DFT results

## PbSi2C2Sn [Imm2, #44]
MACE-MPA-0 (machine-learned potential) results
frequency of the lowest Γ-point optical mode (negative values denote imaginary frequencies): 29.18 cm^-1

## HfNb5N6 [P-6m2], -1.2% uniaxial strain along [11-20]
DFT (PBEsol) results
density of states within about 0.4 eV of the Fermi energy: 0.236 states/eV per atom
elastic strain energy: 2.581 meV/atom
stress along the uniaxial loading direction (positive for tension): -6.273 GPa

## PtMoSe3Te [P3m1, #156]
vdW-DF-cx results
density of states at the Fermi level: 0.469 states/eV per atom

## ordered InP0.8As0.2 [Imm2, #44], ε_[010] = -3%, uniaxial
DFT (PBE) results
volume: 26.7 Å³/atom

## ordered SnS1.75Se0.25 [Cm, #8], ε_[001] = -1%, uniaxial
PBE+D3(BJ) results
volume: 22.8 Å³/atom

## MgCdTe2 [R3m]
SevenNet-l3i5 (machine-learned potential) results
heat of formation: -0.68 eV per atom

## Ga3PAs2 [Imm2, #44]
DFT (r2SCAN) results
conduction-band effective mass: 0.08 m0

## GeBiSbSe4 [R3m, #160]
rev-vdW-DF2 results
heat of formation: -0.28 eV per atom

## Ca2Sc2CAs2 [P-6m2, #187], ε_[0001] = +3.6%, uniaxial
DFT (PBEsol) results
elastic strain energy: 8.370 meV/atom
stress along the uniaxial loading direction (positive for tension): 3.280 GPa

## TlGaSSe, sheet
PW91 results
theoretical smallest direct gap: 1.442 eV

## ordered HgTe0.5S0.5 [P4/mmm, #123]
DFT (PBE) results
volume: 25.9 Å³/atom

## NaLaSeTe [R3m, #160]
PET-MAD-S 1.6 (machine-learned potential) results
G_H: 20.09 GPa
isotropic Young's modulus in the Voigt–Reuss–Hill (VRH) scheme: 49.77 GPa
single-crystal elastic constant C11: 69.84 GPa
single-crystal elastic constant C12: 21.05 GPa
single-crystal elastic constant C13: 17.02 GPa
single-crystal elastic constant C33: 43.74 GPa